Calculated properties

(010) 180° DW in polar Pca21-phase Hf0.5Zr0.5O2, with the tetragonal pattern reversed and the polar layers in register, which is locally Pbca, cations ordered in planes that alternate along c, at +2% biaxial strain across the polar axis / r2SCAN+rVV10 / mean bond length of Hf (inside a domain): 2.164 Å / mean bond length of Zr (inside a domain): 2.180 Å / mean bond length of Hf (at the wall): 2.161 Å / mean bond length of Zr (at the wall): 2.176 Å / mean bond length of Hf (at the moving wall's transition state): 2.153 Å / mean bond length of Zr (at the moving wall's transition state): 2.168 Å
the 180° domain wall on (010) in polar orthorhombic (Pca21) Hf0.982Si0.018O2, with the tetragonal pattern reversed and the polar layers in register, which is locally Pbca, one random arrangement of 168 sites / r2SCAN+rVV10 / mean bond length of Hf (inside a domain): 2.143 Å / mean bond length of Si (inside a domain): 1.858 Å / mean bond length of Hf (at the wall): 2.143 Å
(100) 180° DW in polar Pca21-phase HfO2, with the tetragonal pattern reversed and the polar layers in register, at +1% biaxial strain across the polar axis / r2SCAN+rVV10 / mean bond length of Hf (inside a domain): 2.153 Å / mean bond length of Hf (at the wall): 2.163 Å / mean bond length of Hf (at the moving wall's transition state): 2.153 Å
baddeleyite-type TiO2 with 5 Hf for Ti in 8 formula units, one quasi-random cell, stress-free, space group P1 / r2SCAN+rVV10 (remark: not checked against measurements; the baddeleyite-type cell's phonons weren't tested) / mean bond length of Hf: 2.108 Å / effective coordination number of Hf: 6.7 / mean bond length of Ti: 2.013 Å / effective coordination number of Ti: 6.1
(010) 180° DW in polar Pca21-phase Hf0.986Si0.014O2, wall type with unswitched tetragonal distortion and zero relative shift of the polar layers, one random distribution of the cations, 216 sites in the model / r2SCAN+rVV10 / mean bond length of Hf (inside a domain): 2.144 Å / mean bond length of Si (inside a domain): 1.781 Å / mean bond length of Hf (at the wall): 2.163 Å
superlattice of alternating (001) layers of anatase TiO2 and HfO2, alternating 1 and 1 cation planes, zero stress, space group C2 / r2SCAN+rVV10 (remark: not checked against measurements) / mean bond length of Hf: 2.053 Å / shortest bond of Hf: 2.023 Å / effective coordination number of Hf: 5.9 / largest displacement of Hf from its ideal site: 0.02 Å / mean bond length of Ti: 1.957 Å / shortest bond of Ti: 1.883 Å